DFT results

| Compound | Functional | net magnetization [μB per atom] |
|---|---|---|
| paramelaconite (Cu₄O₃) | r2SCAN meta-GGA | 0.00 |